First-principles data

compound, space group, theory, mh* (harmonic average over directions) [m_0]
monoclinic Ge3Sn2SiN8, "Pm, No. 6", LDA, 1.748